Computed values

Formula	Symmetry	System	Method	Remark	Energy of formation [eV per atom]	lab value
GeInSbTe4	-	sheet	PBE	doubtful: it includes the strain energy of another functional's geometry	-0.1	-
Sc2YN3	#164	-	r2SCAN	-	-2.1	-
GePSe3	P21/c	-	vdW-DF2	-	-0.2	-
Cd2Ru2LaB	#123	-	PBEsol	-	-0.1	-
AlInScN3	#156	P3m1 order with 17% unlike pairs	PET-OMAD-S (machine-learned potential)	-	-1.0	-
InAlN2	R-3m	-	revPBE	-	-0.1	-
CoNd2O4	#139	-	PBE	-	-2.6	-
CoCd2GeO5	#4	-	PBE+U	-	-1.6	-
Li2GaBC2	P-6m2	-	LDA	doubtful: it includes the strain energy of another functional's geometry	0.4	-
NbNaO2	#156	-	PBE	-	-1.7	-
ordered Zr0.75Ti0.25N	#221	-	SCAN	doubtful: it includes the strain energy of another functional's geometry	-1.9	-
CrYO3	#62	-	PBE	not the ground state	-2.8	-
alpha-SnSe	-	-	PET-MAD-S 1.6 (machine-learned potential)	doubtful: it includes the strain energy of another functional's geometry	-0.4	formation enthalpy -88.6 kJ/mol
AlGaNAs	R3m	-	PBEsol	-	-0.3	-
NiPdGe	#31	-	optB88-vdW	-	-0.3	-
NbMoSe2S2	P3m1	-	PBE	doubtful: it includes the strain energy of another functional's geometry	-0.8	-
Pb7S5Te2	#12	-	PET-OMat-S (machine-learned potential)	-	-0.5	-
Ni2PtFe	#47	-	PBE	-	-0.1	-
Pb4PtRh	#67	-	MACE-MPA-0 (machine-learned potential)	-	-0.1	-
CrMnAs2	Pmc21	-	MACE-MPA-0 (machine-learned potential)	-	-0.3	-
ordered RuGe0.75Si0.25	#146	-	PET-OMat-S (machine-learned potential)	-	-0.3	-
ordered ReSe1.25S0.75	#8	-	LDA	doubtful: it includes the strain energy of another functional's geometry	-0.3	-
Cu2TiSc	#25	-	PW91	doubtful: it includes the strain energy of another functional's geometry	-0.1	-
Cu5Ca	#191	-	r2SCAN	-	-0.1	-